Calculated properties

Within r²SCAN+rVV10, SrCp2 adsorbed on α-cristobalite SiO2(101) with 4.9 single silanols per nm² (coverage 0.61 per nm², intact) is found to have a closest bonding distance of adsorbate Sr to surface O of 2.67 Å and a maximum change in Sr–C bond length upon adsorption of 0.238 Å.